DFT results

## fcc Cu Σ3(111)[1-10] symmetrical tilt grain boundary with Mg solute, one impurity atom per 0.66 nm²
r²SCAN results
remark: this method missed its lab check
E_seg at the most favorable segregation site, relative to a substitutional site in bulk Cu (negative if bound): 0.00 eV